First-principles data

Task: estimate the PBEsol result for YScGaN₃ (P3m1) (-1.2% biaxial strain in the (0001) plane) (remark: without LO-TO splitting).
Answer: top zone-centre optical mode 626 cm^-1